According to ωB97M-V/C-PCM//B3LYP-D4 with no outer waters, the aqueous-phase ligand substitution [Mg(H2O)6]²⁺ + C2H6O7P2²⁻ → [Mg(C2H6O7P2)(H2O)4] + 2 H2O (ligand, in any protonation state: 1-hydroxyethane-1,1-diphosphonate) (remark: the same calculation in ωB97M-V/SMD missed its lab check) has a binding constant expressed as log10 K at 25 °C of 19.0.

At the PBEsol on r2SCAN+rVV10 geometries level, rutile-type TiO2 with 2 Al and 2 Sb substituted on the Ti sublattice per 8-formula-unit cell (lowest arrangement found, stress-free, space group Cmmm, the ideal rutile cell's axes a ≤ b) (remark: this method missed its lab check) shows an a-axis high-frequency permittivity ε_∞ of 5.15, an ε_∞ along b of 5.15 and a cc component of the high-frequency dielectric tensor ε_∞ of 6.33.

At the r2SCAN level, a W atom (bonded to 1 O at 2.38 Å, 10 W at 2.67 to 3.18 Å and 1 Hf at 3.23 Å; in the electrode's outer plane) in a stack of monoclinic HfO2(010) between W(110) electrodes (remark: one small model of the interface) shows a ground-state atoms-in-molecules (AIM) charge on W of -0.09 e.

According to a collision-limit estimate on CCSD(T)//PBE0-D3(BJ), the gas-phase reaction SnH3F → SnH2F + H (remark: not checked against measurements) has a log10 of an upper bound on the high-pressure rate constant in s⁻¹ at 200 °C of -18.0, a log10 of an upper bound on the high-pressure rate constant in s⁻¹ at 300 °C of -11.8 and a log10 of an upper bound on the high-pressure rate constant in s⁻¹ at 400 °C of -7.5.

According to r2SCAN+rVV10, Ge_Sn in free-standing monolayer SnO (remark: not checked against measurements) has a formation energy when neutral (from diamond-structure Ge and α-Sn) of 0.54 eV.

At the RPBE + dilute-defect thermodynamics level, an aluminum self-interstitial in ScAl in Pm-3m, cubic (Al-Al split interstitial at an Al site, axis close to ⟨1-10⟩) (remark: not checked against measurements) shows an effective formation energy at 300 °C in the stoichiometric crystal of 2.93 eV, an effective defect formation energy E_f,eff from the local Arrhenius slope of concentration at 300 °C, off-stoichiometric with 0.2 at.% excess Al of 2.41 eV and an effective defect formation energy E_f,eff from the local Arrhenius slope of concentration at 300 °C, off-stoichiometric with 0.2 at.% excess Sc of 3.28 eV.

According to rev-vdW-DF2, the step Rh(CH2CHCHCH2)* + O* ⟶ CH2CHCHCH2O* + Rh* on the Rh(211) slab (remark: this method missed its lab check; the saddle is only one stage's, and another may be higher; DFT didn't follow the whole path) has a reaction barrier referenced to the separately adsorbed reactants of 1.89 eV.

At the ωB97M(2)//PBE0-D3(BJ) level, the gas-phase reaction S(NEtMe)2 → S(NHMe)(NEtMe) + C2H4 (remark: not checked against measurements) shows a reaction enthalpy change, ΔH_rxn (298 K) of 85.5 kJ/mol.